Crystal & Symmetry & Method & Result \\
\hline
cubic Co$_{7}$Ir & Fm$\bar{3}$m & DFT (r2SCAN) & mean Bader charge (Co) 0.13 e; mean Bader charge (Ir) -0.90 e \\
tetragonal CaAu$_{6}$Ga & P4/mmm & DFT (r2SCAN) & mean Bader charge (Ca) 1.49 e; mean Bader charge (Au) -0.38 e; mean Bader charge (Ga) 0.79 e \\
tetragonal ScNbNi$_{4}$Al$_{2}$ & P4/mmm & DFT (r2SCAN) & mean Bader charge (Sc) 1.53 e; mean Bader charge (Nb) 1.14 e; mean Bader charge (Ni) -1.32 e; mean Bader charge (Al) 1.31 e \\
Y5Pd2Te & I4/mcm & DFT (r2SCAN) & mean Bader charge (Y) 1.38 e; mean Bader charge (Pd) -2.40 e; mean Bader charge (Te) -1.86 e \\
orthorhombic Sc$_{3}$Bi$_{2}$As & Fddd & r2SCAN+rVV10 & mean Bader charge (Sc) 1.58 e; mean Bader charge (Bi) -1.48 e; mean Bader charge (As) -1.80 e \\
Ba2GaSnSe5 & Cmc21 & r2SCAN+rVV10 & mean Bader charge (Ba) 1.45 e; mean Bader charge (Ga) 1.02 e; mean Bader charge (Sn) 1.12 e; mean Bader charge (Se) -1.01 e \\
hexagonal Mg$_{2}$IrGa & P6$_{3}$/mmc & DFT (r2SCAN) & mean Bader charge (Mg) 1.54 e; mean Bader charge (Ir) -3.09 e; mean Bader charge (Ga) 0.01 e \\
orthorhombic Ta$_{5}$Ru$_{6}$Sb & Immm & DFT (r2SCAN) & mean Bader charge (Ta) 1.20 e; mean Bader charge (Ru) -1.04 e; mean Bader charge (Sb) 0.22 e \\
orthorhombic NiPtZn$_{6}$ & Fmmm & DFT (r2SCAN) & mean Bader charge (Ni) -0.15 e; mean Bader charge (Pt) -1.04 e; mean Bader charge (Zn) 0.20 e \\
triclinic KLuP$_{2}$S$_{6}$ & P$\bar{1}$ & DFT (r2SCAN) & mean Bader charge (K) 0.84 e; mean Bader charge (Lu) 2.02 e; mean Bader charge (P) 1.36 e; mean Bader charge (S) -0.93 e \\
triclinic C$_{18}$H$_{10}$Cl$_{2}$ & P$\bar{1}$ & r2SCAN+rVV10 & mean Bader charge (C) 0.00 e; mean Bader charge (H) 0.06 e; mean Bader charge (Cl) -0.25 e \\
GdRhPt & Imma & DFT (r2SCAN) & mean Bader charge (Gd) 1.55 e; mean Bader charge (Rh) -0.60 e; mean Bader charge (Pt) -0.95 e \\